We ran DFT (r2SCAN) on CuScSnS<sub>3</sub> (space group P2<sub>1</sub>/m) and found that its electron effective mass along [010] is 0.51 m₀, its electron effective mass along a is 1.4 m₀ and its electron effective mass perpendicular to the ab plane is 29 m₀.

When Li<sub>3</sub>Pt<sub>2</sub>In<sub>3</sub> (space group R3m) is calculated with DFT (r2SCAN), the formation energy is -0.6 eV/atom.

When Cu<sub>3</sub>Au<sub>4</sub>Ga<sub>2</sub> (space group C2/m) is calculated with DFT (r2SCAN), the density of states at the Fermi energy is 0.29 per eV per atom.

When Sc<sub>3</sub>CF<sub>3</sub> (space group R-3) is calculated with r²SCAN+rVV10, the reflectance at 450 nm is 28 %, the reflectance at 550 nm is 25 %, the reflectance at 633 nm is 20 % and the reflectance at 650 nm is 24 %.

We ran DFT (r2SCAN) on KAmO3 (space group Pm-3m) and found that its m<sub>e</sub>* is 2.90 m₀.

We ran r²SCAN+U+rVV10 on Mn(AsF<sub>6</sub>)<sub>2</sub> (space group P-1) and found that its in-plane electron mass is 0.83 m₀, its n-type DOS effective mass is 0.85 m₀, its effective density of states in the conduction band at 300 K is 2e+19 cm⁻³, its splitting between the lowest CB and the next like-spin CB is 0.87 eV, its hole DOS mass m<sub>dh</sub> is 22 m₀ and its valence band effective density of states N<sub>v</sub> at 300 K is 2.5e+21 cm⁻³.

When Ti<sub>2</sub>CoIr<sub>2</sub>AuAl<sub>2</sub> (space group P-4m2) is calculated with DFT (r2SCAN), the maximum ρλ over the transport axes is 16.2 ×10⁻¹⁶ Ω m² and the current spin polarization is 8 %.

We ran DFT (r2SCAN) on hexagonal BaVSe3 (space group P63/mmc) and found that its d<sub>NN</sub>(V–Se) is 2.52 Å and its d<sub>NN</sub>(Ba–Se) is 3.49 Å.